clean Cu(111), surface Cu atom (bonded to 9 Cu, and to 3 O and Ru of the adsorbate; 0.2 Å below the adsorbate-free surface's top heavy atom) beside intact adsorbed RuO4, coverage 1.14 × 10¹⁴ cm⁻² / r2SCAN+rVV10 / shortest Cu–Cu bond length: 2.38 Å / Cu-Cu bond length (max): 2.60 Å / shortest Cu(surface)–O(adsorbate) bond length: 2.21 Å / Cu-O bond length to adsorbate (max): 2.23 Å / distance from surface Cu to the bonded Ru atom of the adsorbate: 2.66 Å